First-principles data

Calculations on the recoil ejection of Cl from the surface of hydroxylated monoclinic HfO2(-111), with 2.3 terminal OH and 2.3 bridging OH per nm², then modified (OH replaced by Cl: 3.1 per nm²) (kick along the outward normal to the Cl atom, which has 2 Cl-Hf bonds to the surface and lies 0.28 Å below the highest atom, 1.31 nm² cell at 0 K) with PBEsol on r2SCAN geometries (remark: not checked against measurements) yield a frozen-atom removal energy (to take neutral Cl far away with every atom frozen) of 5.82 eV.